Computed values

Formula; Space group; Method; Remark; Result
AlInCl6; C2, #5; DFT-LDA; doubtful; harmonic average of the effective mass of holes over crystal directions 2.287 m_e
NiV2Si; P4/mmm, #123; r2SCAN meta-GGA; -; E_f -0.45 eV/atom